La6GeBi2Te3 (C2/m), neutral Ge-on-Bi antisite, 36-atom cell, from the pure elements by SevenNet-0 (machine-learned potential) => defect formation enthalpy ΔHf 0.12 eV
Rh2B, (001)-cut slab, approximately 8 Å thick, with Pd on the outermost Rh sites by optB88-vdW => near-Fermi-level density of states (DOS, window half-width ≈ 0.2 eV) 0.703 states/eV per atom